According to r2SCAN+U, BaLaTi2O5 (P4/mmm) has a bulk modulus K of 154 GPa.